First-principles data

crystal	symmetry	system	method	remark	result
reaction Al(CH3)3* → Al(CH3)2* + CH3* on Al-terminated γ-TiAl(110) precovered with 3.7 CH3CH(CH3)O per nm²	-	slab cell with a surface area of 1.37 nm²	rev-vdW-DF2	this method missed its lab check on clean surfaces' barriers; an adsorbed state may be short-lived; it may split as it lands; the layer rearranges into a higher form than its reference, and a lower one may exist; the search may have missed a lower arrangement of the layer; the barrier may be far too high, as the top wasn't joined to the reactant; no saddle, as the path falls straight to the products	maximum energy along the proposed reaction path, relative to the adsorbed reactant 0.53 eV
dissociation of adsorbed Si3H8 into adsorbed SiH3SiH2SiH2 and H on the Ni-covered, Si-terminated NiSi2(111) surface (15.6 Ni nm⁻²)	-	slab cell with a surface area of 1.15 nm²	harmonic transition-state theory on RPBE//rev-vdW-DF2	an adsorbate has partly split; it may split as it lands	log10 kf(200 °C) in s⁻¹ 11.2; log10 kf(300 °C) in s⁻¹ 11.6; log10 kf(400 °C) in s⁻¹ 11.9
ruthenium at the Σ19 (331)[1-10] symmetric tilt grain boundary in face-centered cubic copper	-	most open Cu substitutional site, solute coverage 1/1.11 nm⁻²	r2SCAN	this method missed its lab check	energy of the segregated solute minus that of the solute on a substitutional site in bulk Cu 0.07 eV
FE PbTiO3 (tetragonal, P4mm, (001) orientation) contacted on both sides by VN(001) electrodes shorted together	-	slab of 16 cation planes, bottom termination TiO2, top termination PbO, rock-salt VN electrodes adopting the film's in-plane lattice constant, abrupt, single-domain	LDA on r2SCAN+rVV10 geometries	not checked against measurements; the electrode is strained by up to 5.3%	Eup − E_down per unit area 0.40 J/m^2
tetragonal Al3Ta	I4/mmm	D0₂₂, uniaxial deformation normal to (100) with the transverse lattice clamped	r2SCAN	past the first instability in r2SCAN	volume strain εV in tension at ε = 18% 18.0 %; volume strain εV in tension at ε = 21% 21.0 %; volume strain εV in tension at ε = 24% 24.0 %; volume strain εV in tension at ε = 27% 27.0 %; volume strain εV in tension at ε = 30% 30.0 %
ZrHfO4	Pc	C incorporated on the O sublattice, at an O site coordinated by 2 Hf and 2 Zr (mean distance 2.19 Å), magnetic moment 1 μB in charge state +3 and 0 μB in charge state +2	DD-r2SCAN	it has rearranged away from the named sites; the host also self-traps holes; such values missed their lab check	photon energy of vertical emission on hole capture at charge +2, if radiative 2.18 eV; vertical photoionization energy for hole emission from charge state +3 4.50 eV
an extra In atom in amorphous HfO2	-	Fermi level at mid-gap	DD-PBE0 on r2SCAN geometries	not checked against measurements; a learned potential made the glass	energetically favoured charge state 3 e
CH3CH2CH3(ads) → CH3CH2CH2(ads) + H(ads) on Al/Cu-terminated η2-CuAl(001) in the b < c < a axis setting	-	-	rev-vdW-DF2	-	C-H bond length in the transition state (breaking bond) 1.58 Å; magnitude of the imaginary vibrational wavenumber at the saddle point, slab kept rigid 1180 cm^-1; Q_ads^TS (Bader, net) -0.57 e; ΔE_ZPE‡ for the forward reaction -0.17 eV